Compound  Case  Method  Remark  Result
amorphous Si2N2O surface model with NH2, OH and NH groups at respective areal densities of 1.7, 3.4 and 3.4 nm⁻²  reaction O-H* + SiH4 → O-SiH3* + H2, 1.18 nm² supercell  ωB97M-V//r²SCAN+rVV10 with a CCSD(T) cluster correction  not checked against measurements; its edge-sharing tetrahedra may be unusually reactive; one patch of a glass that a learned potential made; the slab has a lower form  reaction energy (from the separated reactants to the separated products) -1.04 eV
decomposition of adsorbed MoO(C6H6) to adsorbed MoO and adsorbed C6H6 on the Mo(321) surface  -  RPBE//rev-vdW-DF2  this method puts whole depositions too far uphill  reaction energy (each species adsorbed separately) 0.07 eV
amorphous Si3N4 with 4.3×10¹⁴ cm⁻² NH2 and 4.3×10¹⁴ cm⁻² NH  reaction Ru(dmbd)(CO)3 → Ru(dmbd)(CO)2* + CO (Ru(dmbd)(CO)3 = tricarbonyl(2,3-dimethylbutadiene)ruthenium) at a full inhibitor layer of acetic acid (bound by AcOH + NH2* → C2H3O2* + NH3; 4.3 per nm²), 1.16 nm² supercell  rev-vdW-DF2//r²SCAN+rVV10  not checked against measurements; its edge-sharing tetrahedra may be unusually reactive; one patch of a glass that a learned potential made; the slab has a lower form  reaction energy (from the separated reactants to the separated products) 2.12 eV
CH3CH(CH3)NCCH3(a) → CH3C(CH3)NCCH3(a) + H(a) on the Si-terminated (111) face of CoSi2  -  optB88-vdW//rev-vdW-DF2  not checked against measurements  reaction energy (each species adsorbed separately) 0.64 eV
decomposition of adsorbed CHC(O)O to adsorbed CO2 and adsorbed CH on the Ru(10-11) surface  -  rev-vdW-DF2  not checked against measurements  reaction energy (each species adsorbed separately) -1.01 eV
AlH2I_ads → AlH2_ads + I_ads on aluminum-terminated theta-phase CuAl2(001)  -  RPBE//rev-vdW-DF2  this method puts whole depositions too far uphill  reaction energy (each species adsorbed separately) -0.02 eV
decomposition of adsorbed CCHCHCCHCHCHCO to adsorbed CHCHCHCCHCHC and adsorbed CO on the Rh(211) surface  -  optB88-vdW//rev-vdW-DF2  not checked against measurements  reaction energy (each species adsorbed separately) -1.11 eV
the reaction CH2* → CH* + H* on Al-terminated Al3Ti(110)  -  RPBE//rev-vdW-DF2  not checked against measurements  reaction energy (each species adsorbed separately) 0.42 eV
reaction Ti(N(CH3)2)2(Cp)* → Ti(N(CH3)2)2* + (Cp)* on Al-terminated γ-TiAl(110)  -  optB88-vdW//rev-vdW-DF2  this method puts whole depositions too far uphill  reaction energy (each species adsorbed separately) 0.64 eV
step H2O* + Cl* → HCl* + OH* on the Ru/Si-terminated (110) facet of RuSi in the CsCl structure  -  RPBE//rev-vdW-DF2  not checked against measurements  reaction energy (each species adsorbed separately) 0.42 eV
bare TiN(100) surface  reaction Ru(tmm)(CO)3 → Ru(tmm)(CO)2* + CO* (Ru(tmm)(CO)3 = tricarbonyl(trimethylenemethane)ruthenium) at a full inhibitor layer of ethanethiol (bound by EtSH → C2H5S* + ½ H2; 5.0 per nm²), less one molecule per cell,, 1.78 nm² supercell  optB88-vdW//r²SCAN+rVV10  not checked against measurements  reaction energy (from the separated reactants to the adsorbed products) -0.35 eV
Si(100)-(2×1), with one H on each dimer atom  etch step F2(g) → F (on a further Si and a further Si) + F (on a further Si), with the surface's Si-Si parted (the first reaction of F2 near the Si-Ge back bond of (*Ge)(*Si)(*SiH)SiH; Ge in place of one of the site's Si neighbours), 1.18 nm² cell  HSE06-D3(BJ)//r²SCAN+rVV10  not checked against measurements  reaction energy (from the separated reactants to the product) -5.40 eV
the reaction AlH(CH3)2Cl* → Al(CH3)2Cl* + H* on Al/Ir-terminated IrAl(110)  -  rev-vdW-DF2  this method puts whole depositions too far uphill; a bond is so stretched that an adsorbate may be little more than its pieces  reaction energy (each species adsorbed separately) -0.08 eV
model SiOCH: methylated a-SiO2, 2.8 Si-CH3 nm⁻², 1.4 OH nm⁻²  reaction Si(nBu)(OH)3 → C4H11O3Si* + H* (by O-H scission, opening one of the surface's Si-O bonds; Si(nBu)(OH)3 = butyltrihydroxysilane), 1.45 nm² supercell  rev-vdW-DF2//r²SCAN+rVV10  not checked against measurements; one patch of a glass that a learned potential made; the slab may have a lower form  reaction energy (from the separated reactants to the adsorbed products) -1.19 eV
amorphous SiO2 (OH/Si = 1/6, modeled as Si36O75H6)  reaction Si-OH + HF → Si-F + H2O of one molecule with one Si-OH bond, at a representative 1.61 Å Si–O bond, with the attacked Si coordinated by 4 O, and the leaving O by 1 H and 1 Si at 124° to that bond  PBE0-D3(BJ) on r²SCAN+rVV10 geometries  the same calculation in r2SCAN+rVV10 missed its lab check on reaction energies; the glass is a bond-switching model  reaction energy (from the free gas and the empty glass, with the by-product removed to the gas, negative if favourable) -0.25 eV
CH3I* dissociation into CH3* and I* on the Si-terminated C49-TiSi2(021) surface (a < c < b)  -  RPBE//rev-vdW-DF2  not checked against measurements  reaction energy (each species adsorbed separately) -1.78 eV
reaction Ni(CH2CHCH2)(Cp)* + H* → Ni(Cp)* + CH3CHCH2* on Ni-terminated δ-Ni2Si(100) (axes b < a < c)  -  r²SCAN+rVV10//rev-vdW-DF2  this method puts whole depositions too far uphill  reaction energy (each species adsorbed separately) -0.54 eV
elementary step SiH2F2* → SiH2F* + F* at the Ni/Si-terminated (111) surface of NiSi  -  rev-vdW-DF2  not checked against measurements  reaction energy (each species adsorbed separately) -0.99 eV
Ga2O3 in the amorphous state  reaction Ga-O + H2O → Ga-OH + H-O of one molecule with one Ga-O bond, a single typical 1.84 Å bond between the attacked Ga (bound to 5 O) and the leaving O (bound to 3 Ga, angles to the bond 99° and 129°)  r²SCAN+rVV10  this method missed its lab check on reaction energies; a learned potential made the glass; other bonds change too; the search is unsure in glasses with a metal; the attacked bond doesn't fully break  reaction energy (from the free gas and the empty glass, negative if favourable) -0.44 eV
the reaction CHCCCHCHC* → CCHCHC* + CHC* on Ir(211) precovered with 5.5 O per nm²  1.09 nm² cell  optB88-vdW//rev-vdW-DF2  not checked against measurements  reaction energy (each species adsorbed separately) -0.49 eV
reaction N2H4* → 2 NH2* on N-terminated ε-TaN(10-11)  -  rev-vdW-DF2  not checked against measurements  reaction energy (each species adsorbed separately) -3.77 eV
CH2N* → HCN* + H* on Cu(111)  -  rev-vdW-DF2  not checked against measurements  reaction energy (each species adsorbed separately) 0.57 eV
porous OSG low-k dielectric (SiCOH) with Si:CH3 = 3:2 (represented by Si27C18O45H54)  reaction Si-CH3 + NH3 → Si-NH2 + CH4 of one molecule with one Si-CH3 bond, at one 1.84 Å bond picked for a low transition state and for a low product, with the attacked Si bonded to 3 O and 1 C, and the leaving C to 3 H and 1 Si at angles of 111°, 111° and 111° to the bond  PBE0-D3(BJ) on r²SCAN+rVV10 geometries  the same calculation in r2SCAN+rVV10 missed its lab check on reaction energies; the glass is a bond-switching model  reaction energy (from the free gas and the empty glass, with the by-product removed to the gas, negative if favourable) -0.71 eV
W(110) (clean surface)  reaction Zr(NMe2)4 → C8H23N4Zr* + H* (by C-H scission; Zr(NMe2)4 = tetrakis(dimethylamido)zirconium) at a full inhibitor layer of butanethiol (bound by BuSH → C4H9* + S* + ½ H2; 2.7 per nm²), less one molecule per cell,, 1.48 nm² supercell  optB88-vdW//r²SCAN+rVV10  not checked against measurements; other bonds change too  reaction energy (from the separated reactants to the adsorbed products) -1.76 eV
bare a-Al2O3  reaction aniline → NHPh* + H* (by N-H scission), 1.11 nm² supercell  rev-vdW-DF2//r²SCAN+rVV10  not checked against measurements; one patch of a glass that a learned potential made  reaction energy (from the separated reactants to the adsorbed products) -1.56 eV
amorphous HfO2 with 6.7 OH per nm²  reaction [C2H5O]* + MoCl5 → Cl* + [C2H5O]MoCl4 at a full inhibitor layer of ethanol (bound by EtOH + OH* → C2H5O* + H2O; 5.9 per nm²), 1.19 nm² cell  HSE06-D3(BJ)//r²SCAN+rVV10  not checked against measurements; one patch of a glass that a learned potential made  reaction energy (from the separated reactants to the adsorbed products) -1.60 eV; reaction energy (from the separated reactants to the separated products) -0.66 eV
4H-SiC (11-20) surface with all dangling bonds capped by H  reaction H(g) + H* → H2(g) (abstraction by a radical) at a surface Si atom, 1.07 nm² surface cell  RPBE//r²SCAN+rVV10  not checked against measurements  reaction energy (from the separated reactants to the separated products) -0.88 eV; reaction energy (from the separated reactants to the adsorbed products, before desorption) -0.86 eV; desorption energy of the gaseous product -0.02 eV
Ge(001)-(2×1) with no spectator adsorbates around the reaction site  reaction Br* + H* → HBr(g) (recombinative desorption) at the two atoms of one dimer (Ge-Br and Ge-H), 2.56 nm² surface cell  HSE06-D3(BJ)//r²SCAN+rVV10  not checked against measurements  reaction energy (to the separated products) 2.10 eV
the reaction BHOC(CH3)(CHC(CH3)(O))* → BOC(CH3)(CHC(CH3)(O))* + H* on Ni(111)  -  r²SCAN+rVV10//rev-vdW-DF2  not checked against measurements  reaction energy (each species adsorbed separately) -0.03 eV
SiHOH* dissociation to OH* and SiH* on the silicon-terminated hexagonal MoSi2(10-11) surface  -  RPBE//rev-vdW-DF2  not checked against measurements  reaction energy (each species adsorbed separately) -0.21 eV
the reaction SiIN(CH3)2* → SiN(CH3)2* + I* on Si-terminated TaSi2(10-12)  -  r²SCAN+rVV10//rev-vdW-DF2  not checked against measurements; the surface itself rearranges  reaction energy (each species adsorbed separately) -0.36 eV
native oxide of tungsten, modeled as amorphous WO3 with 4.1 OH per nm²  reaction O-H* + Ru(EtCp)2 → O-Ru(EtCp)* + EtCpH (Ru(EtCp)2 = bis(ethylcyclopentadienyl)ruthenium) at a full inhibitor layer of bis(dimethylamino)dimethylsilane (bound by SiMe2(NMe2)2 + 2 H* → SiC4H13N* + C2H7N; 2.0 per nm²), less one molecule per cell,, 1.46 nm² supercell  HSE06-D3(BJ)//r²SCAN+rVV10  not checked against measurements; one patch of a glass that a learned potential made  reaction energy (from the separated reactants to the adsorbed products) 0.74 eV; reaction energy (from the separated reactants to the separated products) 0.97 eV